Calculated properties

* amorphous InGaZnO4 (cooled at 3 K/ps), O atom (bonded to 2 In and 2 Zn; 2.45 Å from the defect) at an O vacancy holding two H (charge +2; as one H on metal and a hydroxyl; the missing O was bonded to 2 In and 1 Zn; nearest metals In at 2.1 Å, Zn at 2.1 Å, In at 2.2 Å, Ga at 2.9 Å and Zn at 3.4 Å): LAK on r²SCAN geometries (remark: such values missed their lab check; a learned potential made the glass) C_Q(¹⁷O) -3.90 MHz